Calculated properties

Li<sub>9</sub>Mg<sub>2</sub>CoO<sub>3</sub> [P-3m1, trigonal] / PBEsol+SOC / electronic DOS in a window of about ±0.4 eV centered on the Fermi energy 0.527 states/eV per atom / largest local magnetic moment (spin contribution) 1.505 μB / maximum absolute local orbital moment 0.431 μB
potassium tetrabromoplatinate(II) [P4/mmm, tetragonal], point defect S<sub>Br</sub>, 1 out of 16 / BLYP / total magnetization of the cell 1 μB / largest local magnetic moment (spin contribution) 0.549 μB
LiCuIn4AsPS4 [Pmn21] / DFT-r2SCAN / enthalpy of formation -0.70 eV atom⁻¹
NiAgCu4Al2 [R3m], (11-20) surface, 6.2 Å film / SG4 (remark: doubtful: it includes the strain energy of another functional's geometry) / surface formation energy 1.60 J/m^2
Ti2MoN3 [P4/mmm] / MACE-MPA-0 (machine-learned potential) (remark: doubtful: the cell and its end members may not have kept one structure) / E<sub>mix</sub> (ref. MoN and TiN, both Pm-3m) -52.83 meV per atom
Pb<sub>2</sub>SnSTe<sub>2</sub> [P-3m1, trigonal], point defect Se<sub>S</sub>, 1 out of 4 / MS2 (remark: doubtful: it includes the strain energy of another functional's geometry) / substitution energy E<sub>sub</sub> -0.04 eV
PtAu5 [Cmmm], (010) surface, 6.0 Å film / HSE03 (remark: doubtful: it includes the strain energy of another functional's geometry) / surface formation energy 1.03 J/m^2
Al<sub>4</sub>P<sub>2</sub>AsSb [P3m1, trigonal], (11-20) slab, t<sub>film</sub> = 4.0 Å / PBEsol+D3(BJ) / E<sub>vac</sub> − E<sub>CBM</sub> 3.80 eV
BaYPt<sub>2</sub> [P4/mmm, tetragonal] / PET-OMAD-S (machine-learned potential) / second-order elastic constant C<sub>44</sub> 18.23 GPa / ν<sub>H</sub> 0.342 / polycrystalline longitudinal sound velocity 3.192 km/s / isotropic aggregate V<sub>S</sub> 1.563 km/s / Debye temperature derived from elastic moduli 182.4 K
ScTiCu<sub>4</sub>Al<sub>2</sub> [P4/mmm, tetragonal], neutral point defect V<sub>Cu</sub>, simulation box of 32 atoms / DFT-r2SCAN / average outward movement of the atoms coordinating the defect site -0.026 Å / maximum atomic displacement in the host lattice 0.141 Å
Mg<sub>7</sub>Ga<sub>4</sub> [P-6m2, hexagonal], neutral point defect Mg<sub>i</sub>, Mg-rich environment, 33 atoms per supercell / DFT-PBEsol / ΔE<sub>f</sub> 0.56 eV
TiAu<sub>3</sub>Zn<sub>2</sub> [P4/mmm, tetragonal] / PBEsol+SOC / electronic DOS in a window of about ±0.2 eV centered on the Fermi energy 0.524 states/eV per atom / largest local magnetic moment (spin contribution) 0.569 μB / maximum absolute local orbital moment 0.016 μB
Hf<sub>2</sub>V<sub>3</sub>Fe [R-3m, rhombohedral] / DFT-r2SCAN / electronic DOS in a window of about ±0.4 eV centered on the Fermi energy 1.008 states/eV per atom
CdZnGe<sub>2</sub>As<sub>4</sub> [I-4, tetragonal], point defect Ga<sub>Ge</sub> (site 2 of 2), 1 out of 8 / BEEF-vdW / substitution energy E<sub>sub</sub> -0.15 eV
ZrVI<sub>6</sub> [P-31m, trigonal], point defect Te<sub>I</sub>, 1 out of 18 / B1WC (remark: not the ground state) / computed largest spacing between adjacent energy levels near the Fermi level 1.603 eV / computed gap between the highest occupied and lowest unoccupied levels 1.603 eV / total magnetization of the cell 6 μB / largest local magnetic moment (spin contribution) 2.524 μB
Ni<sub>9</sub>SiSb<sub>2</sub> [P4/mmm, tetragonal], neutral point defect Ni<sub>Sb</sub>, simulation box of 48 atoms / r2SCAN-L / electronic DOS in a window of about ±0.4 eV centered on the Fermi energy 0.815 states/eV per atom / spin polarization P close to the Fermi level -5.93 % / total magnetization of the cell 0.787 μB / largest local magnetic moment (spin contribution) 0.559 μB
CdAlAsSe [R3m, rhombohedral], (11-20) slab, t<sub>film</sub> = 4.1 Å / PBEsol+D3 / E<sub>vac</sub> − E<sub>CBM</sub> 3.30 eV
Al7As2Sb5 [R3m], Ge substituting for Al (site 3 of 7), 1 in 21 / DFT-HSE06 (remark: doubtful) / total magnetization of the cell 0.500 μB / largest local magnetic moment (spin contribution) 0.057 μB
ilmenite CdSnO3 [R-3], Rh substituting for Sn, 1 in 8 / DFT-r2SCAN / total magnetization of the cell 1 μB
RuRhCo [P3m1], neutral Ru-on-Co antisite, 27-atom cell / DFT-PBEsol / average outward movement of the atoms coordinating the defect site 0.013 Å / maximum atomic displacement in the host lattice 0.014 Å
GaAl2B2P3N2 [Imm2] / DFT-PBEsol (remark: doubtful: the cell and its end members may not have kept one structure) / E<sub>mix</sub> (ref. GaAl<sub>2</sub>B<sub>2</sub>N<sub>5</sub> and GaAl<sub>2</sub>B<sub>2</sub>P<sub>5</sub>, both Imm2) 389.1 meV per atom
Sc<sub>4</sub>TeSe<sub>3</sub>Cl<sub>4</sub> [Fmm2, orthorhombic] / HSE06+D3 / computed energy band gap 1.90 eV
Ga<sub>2</sub>Al<sub>4</sub>N<sub>3</sub>As<sub>3</sub> [P3m1, trigonal], neutral point defect V<sub>Ga</sub> (4-fold site), simulation box of 36 atoms / SCAN / electronic DOS in a window of about ±0.4 eV centered on the Fermi energy 0.119 states/eV per atom
W<sub>3</sub>Mo<sub>2</sub>S<sub>6</sub>Se<sub>4</sub> [Cm, monoclinic], atomically thin sheet, 1L / rVV10 / enthalpy of formation -0.67 eV atom⁻¹
Zr2O [P-3m1], (11-20) surface, 8.2 Å film / DFT-r2SCAN / surface formation energy 1.91 J/m^2
ScFeAl2 [P4/mmm] / PBEsol+DMFT / largest lasting magnetic moment of any d shell in the paramagnetic regime 0.326 μB / max. instantaneous d moment 1.661 μB
Fr<sub>4</sub>Na<sub>3</sub>LiTe<sub>4</sub> [I-42m, tetragonal] / r2SCANh (remark: doubtful: it includes the strain energy of another functional's geometry) / E<sub>mix</sub> (ref. FrNaTe and FrLiTe, both P4/nmm) 6.943 meV per atom
Ba<sub>2</sub>UZnO<sub>6</sub> [Fm-3m, cubic], point defect Os<sub>U</sub>, 1 out of 4 / DFT-HSE06 (remark: doubtful) / computed largest spacing between adjacent energy levels near the Fermi level 1.411 eV
Ni4AgPdSn8 [C2/m] / DFT (LDA) (remark: doubtful: it includes the strain energy of another functional's geometry) / enthalpy of formation -0.29 eV atom⁻¹
RuSn<sub>4</sub> [Ccce, orthorhombic] / r2SCAN+rVV10 (remark: doubtful) / electronic DOS in a window of about ±0.2 eV centered on the Fermi energy 0.469 states/eV per atom
MnFe<sub>2</sub>Ni<sub>3</sub> [Amm2, orthorhombic], (010) slab, t<sub>film</sub> = 6.9 Å / DFT (LDA) (remark: doubtful: it includes the strain energy of another functional's geometry) / surface formation energy 3.09 J/m^2
HfVO<sub>4</sub> [P2<sub>1</sub>/c, monoclinic] / CHGNet 0.3.0 (machine-learned potential) / bulk modulus B<sub>0</sub> 195 GPa